| Compound | Case | Method | Result |
|---|---|---|---|
| gaseous OsF6⁻ | quartet, anion of: osmium hexafluoride | ωB97X-D3(BJ) | Os-F distance (center to ligand) 1.889 Å; smallest F-Os-F angle 90 degrees; largest F-Os-F angle 180 degrees |
| gaseous OsF3⁺ | triplet, cation of: osmium trifluoride | ωB97X-D3(BJ) | Os-F distance (center to ligand) 1.762 Å; F-Os-F angle 120 degrees |